r2SCAN+D3(BJ) predicts that C32H26P2O4 (P-1) (remark: without LO-TO splitting) has a highest phonon wavenumber at q = 0 (without LO–TO splitting) of 3236 1/cm. SevenNet-0 (machine-learned potential) predicts that Cs2RhI5 (P4/mmm) (remark: without LO-TO splitting) has a highest phonon wavenumber at q = 0 (without LO–TO splitting) of 151 1/cm.